orthorhombic FePtNi4 (Cmmm), ε_biax = +1.5% in the (100) plane
functional: DFT-r2SCAN
magnetization M: 1.09 μ_B/atom

monoclinic C3ClN (P21/m)
functional: rev-vdW-DF2
remark: doubtful
hole effective mass mh* harmonically averaged over directions: 1.482 m_0

tetragonal Ni9AuSb2 (P4/mmm)
functional: DFT-r2SCAN
average DOS within approximately ±0.4 eV of the Fermi level: 0.857 states/eV per atom
spin polarization near EF: -29.95 %
maximum local spin moment: 0.641 Bohr magnetons

Fe5Pt4Mn (Pmmm)
functional: PBEsol+DMFT
largest paramagnetic-state d-shell local moment at long times: 2.791 Bohr magnetons
largest unscreened (instantaneous) d-shell local moment: 3.208 Bohr magnetons